DFT results

CoRhCu2Al8 (#89) was studied in PBE (remark: doubtful: it includes the strain energy of another functional's geometry), where its energy of mixing from RhCuAl4 and CoCuAl4 in the I422 structure equals -0.223 meV/atom.